Simulation summary

Compound	Symmetry	System	Functional	Remark	Atomic volume [Å^3/atom]
PbSnSSe	R3m, No. 160	biaxial ε∥ = -0.8%, (0001) plane	LAK	doubtful: it relaxed to a cell whose proportions differ from the given one's by over 8%	30.5